[HSE06] trigonal Li2PdBr6 in P-31m: theoretical least direct gap = 2.14 eV, theoretical band gap with spin-orbit coupling = 1.91 eV
[r2SCAN] monoclinic Li3HoEr2Se6 in C2/m (remark: 4f levels left out): theoretical least direct gap = 2.58 eV
[HSE06] monoclinic Zn4(C2O4)(PO4)2·2H2O in P2_1/c: theoretical least direct gap = 5.38 eV, theoretical band gap with spin-orbit coupling = 5.31 eV
[HSE06] monoclinic K2Pb2Te2Se in C2/m: theoretical least direct gap = 1.38 eV, theoretical band gap with spin-orbit coupling = 0.63 eV, theoretical least direct gap with spin-orbit coupling = 0.91 eV
[HSE06] monoclinic Tm2OS2 in P2_1/c (remark: 4f levels left out): theoretical least direct gap = 3.77 eV
[HSE06] RbFePuS3 in P21/m: theoretical least direct gap = 1.80 eV
[r2SCAN+rVV10] triclinic AgSeO3 in P-1: theoretical least direct gap = 0.73 eV
[r2SCAN+rVV10] monoclinic TlAg2IBr2 in P2_1/m: theoretical least direct gap = 2.68 eV, theoretical band gap with spin-orbit coupling = 2.44 eV